DFT results

Task: estimate the optB86b-vdW result for Al2 As3 In1 in Cc, monoclinic.
Answer: computed minimum direct band gap 1.113 eV

Task: estimate the PBEsol result for Co2 Fe1 Ni2 Pd2 Pt3 in I4mm, tetragonal.
Answer: crystallographic density D_x 14.06 g cm⁻³, mean nearest-neighbour distance 2.580 angstrom, unit-cell edge length a 3.746 angstrom, lattice parameter c 36.67 angstrom, average distance from Fe to its 8 nearest neighbors 2.560 angstrom and average distance from Pt to its 8 nearest neighbors 2.599 angstrom

Q: What does r2SCAN give for Pt2 Si2 Zn1 in C2/m, monoclinic (remark: doubtful: it includes the strain energy of another functional's geometry)?
A: The ΔH_f is -0.5 eV/atom.

Task: estimate the r2SCAN+D3(BJ) result for a 2D sheet of Al3 B5 N5 P3 in Cm, monoclinic (2 layers) (remark: doubtful: the cell may not be fully relaxed).
Answer: thickness between the outermost atoms 19.82 angstrom and average layer spacing d_avg 11.42 angstrom

Q: What does HSE06 give for Cs1 La1 S1 Te1 in R3m, rhombohedral?
A: The computed VBM–CBM gap is 2.3 eV.

Q: What does PBEsol give for the (11-20) surface of FeCN2 in P63/mmc (4.6 Å film) (remark: not the ground state)?
A: The γ_surf is 0.5 J m⁻².

Task: estimate the EAM (force field) result for Ag4 Al3 in Immm, orthorhombic (remark: doubtful: it relaxed to a cell whose proportions differ from the given one's by over 8%).
Answer: V/N 17 Å³ per atom

Task: estimate the MACE-MPA-0 (machine-learned potential) result for Ni substituting for Pt (site 1 of 2) in Ti6Pt7Al16 in Fm-3m (1 in 7).
Answer: substitution energy 1.0 eV

Q: What does r2SCAN give for a neutral Cu interstitial in GaAlSb2 in R3m (32-atom cell, from the pure elements)?
A: The formation energy E_f is 1.7 eV.

Task: estimate the r2SCAN result for the point defect Nb_Sn in α-elemental tin in Fd-3m, cubic (12.5% Nb).
Answer: mean density of states in a window of roughly ±0.4 eV centred on E_F 0.552 states/eV per atom

Q: What does PBEsol+SOC give for Zr substituting for Sr in SrWO4 in C2/c (1 in 4) (remark: doubtful: the moment doesn't fit the electron count, so bands are partly filled on this k-mesh)?
A: The net magnetic moment of the simulation cell (spin only) is 0.885 μB, the maximum local spin moment is 0.527 μB and the maximum absolute local orbital moment is 0.102 μB.

Q: What does r2SCAN give for C6 Nb1 Zr5 in C2/m, monoclinic?
A: The minimum interatomic distance is 2.290 angstrom.

Task: estimate the r2SCAN+SOC result for the neutral point defect Cu_Zr in Ca1 Cu2 Zr1 in P4/mmm, tetragonal (32-atom cell).
Answer: mean density of states in a window of roughly ±0.4 eV centred on E_F 0.736 states/eV per atom

Task: estimate the r2SCAN result for a (11-20) film of MgHfAs2 (about 8 Å thick (on the ordered crystal's own axes), with P for the outermost As).
Answer: VBM depth below vacuum 4.3 eV

Task: estimate the r2SCAN+D3(BJ) result for the (10-11) surface of tricalcium dinitride in P-3m1, trigonal (14.8 Å film).
Answer: computed minimum direct band gap 1.365 eV
Measurements on bulk Ca3N2 (α, anti-bixbyite, Ia-3) find a band gap of 1.55 eV.

Task: estimate the HSE06 result for the (001) surface of Se8 Si1 Ta4 in F-43m, cubic (10.3 Å film).
Answer: EA 4.0 eV